## (Mg, W) co-doped SrZrO3 perovskite (1 Mg and 1 W on Zr sites per 8 f.u.), most stable configuration found, cell and ions fully relaxed, P-1 symmetry
DFT-PBEsol results
remark: not checked against measurements
calculated band gap Eg: 2.26 eV